First-principles data

| compound | case | functional | remark | log10 of the rate constant of molecular desorption in s⁻¹ (150 °C) |
|---|---|---|---|---|
| methylated amorphous SiO2 with 2.8 Si-CH3/nm² and 1.4 OH/nm² (model of SiOCH) | tricarbonyl(trimethylenemethane)ruthenium adsorbed on a full inhibitor layer of 1,3-dimethylimidazol-2-ylidene (bound by IMe + H* → C5H9N2*; 0.7 per nm²), 1.45 nm² surface unit cell | transition-state theory on r2SCAN+rVV10 | not checked against measurements; one patch of a glass that a learned potential made; the slab may have a lower form; with estimated vibrations | 12.3 |